Calculated properties

| Crystal | Space group | Functional | Result |
|---|---|---|---|
| Sc4CO | Imma | r2SCAN | mean net atomic charge of C from Bader analysis -2.45 e; mean net atomic charge of O from Bader analysis -1.59 e |
| CsCuSe3Th | Cmcm, orthorhombic | r2SCAN+rVV10 | mean net atomic charge of Cs from Bader analysis 0.80 e; mean net atomic charge of Cu from Bader analysis 0.32 e; mean net atomic charge of Th from Bader analysis 2.21 e; mean net atomic charge of Se from Bader analysis -1.11 e |
| C28H20N2O4 | P-1, triclinic | r2SCAN+rVV10 | mean net atomic charge of C from Bader analysis 0.18 e; mean net atomic charge of H from Bader analysis 0.07 e; mean net atomic charge of O from Bader analysis -1.20 e; mean net atomic charge of N from Bader analysis -0.82 e |
| Nb4O6Sr | P4/mmm, tetragonal | r2SCAN | mean net atomic charge of Sr from Bader analysis 1.67 e; mean net atomic charge of Nb from Bader analysis 1.57 e; mean net atomic charge of O from Bader analysis -1.33 e |